First-principles data

Crystal & Space group & System & Theory & Remark & Defect formation energy [eV] \\
\hline
Ga4TeSeS2 & P3m1 & neutral Ga antisite on the Te site (Ga_Te), 32-atom host supercell, chemical potentials taken from the elemental phases & DFT-LDA & - & 1.76 \\
In3Ga2P3As2 & Cm & neutral As vacancy (next to 1 Ga and 3 In), 30-atom cell, from the pure elements & DFT-LDA & doubtful: it includes the strain energy of another functional's geometry & 2.23 \\
CaIrO3 & Cmcm & neutral Ir vacancy, 30-atom cell, from the pure elements & SCAN & doubtful: it includes the strain energy of another functional's geometry & 2.57 \\
Mg4GeSiO8 & Ima2 & neutral Mg vacancy (site 3 of 4), 28-atom cell, from the pure elements & DFT-LDA & doubtful: it includes the strain energy of another functional's geometry & 9.31 \\
W2S3Se & P3m1 & neutral S antisite on the W site (S_W) (next to 6 S), 24-atom host supercell, chemical potentials taken from the elemental phases & DFT-LDA & doubtful: it includes the strain energy of another functional's geometry & 5.94 \\
aluminum indium oxide (AlInO3) & R32 & neutral In vacancy (V_In), 40-atom host supercell, chemical potentials taken from the elemental phases & revPBE & doubtful: it includes the strain energy of another functional's geometry & 6.39 \\
rutile MnF2 & P42/mnm & neutral F vacancy, 24-atom cell, Mn-rich & DFT (PBE) & - & 1.82 \\
indium aluminum arsenide (In2Al3As5) & Cm & neutral As vacancy (V_As) (site 1 of 5), 30-atom host supercell, chemical potentials taken from the elemental phases & revPBE & doubtful: it includes the strain energy of another functional's geometry & 3.59 \\
Na5Cl4Br & R-3m & neutral Cl vacancy (V_Cl) (site 1 of 2), 30-atom host supercell, chemical potentials taken from the elemental phases & DFT-LDA & doubtful: it includes the strain energy of another functional's geometry & 4.88 \\
molybdenum telluride (MoTe2) & - & neutral Te vacancy (V_Te) (site 2 of 2) in a sheet, 36-atom supercell, Te-rich conditions & DFT-LDA & doubtful: it includes the strain energy of another functional's geometry & 2.21 \\
Mg-Ag-Cd compound MgAg2Cd & Fm-3m & neutral Cd antisite on the Mg site (Cd_Mg), 32-atom host supercell, chemical potentials taken from the elemental phases & DFT (PBEsol) & - & 0.47 \\
Ag12Sn3Sb & Pmm2 & neutral Sn vacancy (site 1 of 3), 32-atom cell, from the pure elements & r2SCAN meta-GGA & doubtful & 1.06 \\
gallium aluminum arsenide (Ga2AlAs3) & P3m1 & neutral Al vacancy (V_Al), 24-atom host supercell, chemical potentials taken from the elemental phases & DFT (PBE) & doubtful & 3.46 \\
C15 Laves phase BaPd2 & Fd-3m & neutral N interstitial, 24-atom cell, Pd-rich & DFT (PBE) & doubtful: it includes the strain energy of another functional's geometry & 1.44 \\
hafnium zirconium oxide (HfZrO4) & P-4m2 & neutral Zr vacancy (V_Zr), 24-atom host supercell, chemical potentials taken from the elemental phases & SCAN & doubtful: it includes the strain energy of another functional's geometry & 16.83 \\
W2SeTe3 & P3m1 & neutral Se vacancy (V_Se), 24-atom host supercell, chemical potentials taken from the elemental phases & rev-vdW-DF2 & - & 3.61 \\